Computed values

## rock salt hafnium nitride
AM05 results
average DOS within approximately ±0.4 eV of the Fermi level: 0.302 states/eV per atom

## Pb3ZrTi2O9 (lead zirconium titanium oxide) (space group Pmm2, no. 25)
PBEsol results
computed largest energy gap near the Fermi level: 1.998 eV
computed ε(lowest unoccupied) − ε(highest occupied): 1.998 eV

## TiSe (titanium monoselenide) (space group Pnma, no. 62), (001) slab, thickness t = 9.3 Å
PBEsol results
mean NN distance: 2.496 Å
geometric slab thickness excluding atomic radii: 8.240 Å
shortest interatomic distance d_min: 2.447 Å

## Ti-Cd-Pb compound Ti2CdPb (space group Pmmm, no. 47), In(Cd), site fraction 1/8
LDA (VWN) results
average DOS within approximately ±0.4 eV of the Fermi level: 0.940 states/eV per atom